monoclinic As2SSe2 (No. 12), Sb incorporated on the As sublattice (SbAs) (6-fold site), 1 out of 12 by mBEEF (remark: doubtful: it includes the strain energy of another functional's geometry) -> substitution energy E_sub -0.2 eV